{"compound": "Sr2HfTe4(100)", "space_group": "Pbam", "system": "film 8.2 angstroms in thickness", "method": "MVS", "ionization energy [eV]": 4.97}
{"compound": "Hf2Sn", "space_group": "I4/mcm", "system": "Ge substituting for Sn, 1 in 8", "method": "PBEsol", "substitution energy [eV]": -1.00}
{"compound": "Pt3Zn2", "system": "(0001) film, about 11 Å thick ({111} on the underlying cubic axes), with Rh for the outermost Pt", "method": "LDA+SOC", "work function [eV]": 5.49}
{"compound": "Nb2PtSi2", "space_group": "P4/mbm", "system": "Co at the Pt position, 1 out of 6", "method": "HSE06", "substitution energy [eV]": 1.38}
{"compound": "Cs5HF4(110)", "space_group": "I4/m", "system": "film 13.4 angstroms in thickness", "method": "optPBE-vdW", "remark": "doubtful: it includes the strain energy of another functional's geometry", "surface energy [J/m2]": 0.32}
{"compound": "RhCu2In", "space_group": "I-4m2", "system": "neutral In-on-Rh antisite, 32-atom simulation cell", "method": "vdW-DF3-opt1", "density of states within about 0.4 eV of the Fermi level [states/eV per atom]": 0.383}
{"compound": "Mg2HfCu9", "space_group": "R-3m", "system": "Li at the Cu position (site 1 of 3), 1 out of 36", "method": "SevenNet-l3i5 (machine-learned potential)", "substitution energy [eV]": 0.14}
{"compound": "Cu2ZnSiSSe3", "space_group": "P1", "system": "neutral Se vacancy defect (site 1 of 2), 40-atom simulation cell", "method": "GW (G₀W₀@r2SCAN)", "remark": "doubtful", "calculated widest gap near the Fermi level [eV]": 0.890}
{"compound": "Fe2Co(110)", "space_group": "I4/mmm", "system": "film 4.0 angstroms in thickness", "method": "PBEsol+DMFT", "largest lasting moment of a d shell in the paramagnet [μB]": 2.531, "largest instantaneous moment of a d shell [μB]": 2.759}
{"compound": "HfPdGa2", "space_group": "Pnma", "method": "r2SCAN", "lattice constant a [Å]": 6.556, "lattice constant b [Å]": 4.067, "lattice constant c [Å]": 9.829, "density [g/cm³]": 10.76, "mean distance to the nearest neighbour [Å]": 2.605, "shortest distance between two atoms [Å]": 2.517}
{"compound": "A15 Mo3Al", "space_group": "Pm-3n", "system": "Bi substituting for Mo, 16.7% Bi", "method": "r2SCAN", "density of states within about 0.4 eV of the Fermi level [states/eV per atom]": 0.738}
{"compound": "Tl2ReCl6", "space_group": "Fm-3m", "system": "Cd at the Tl position, 1 out of 8", "method": "SCAN+rVV10", "remark": "not the ground state; doubtful: it includes the strain energy of another functional's geometry", "substitution energy [eV]": 1.67}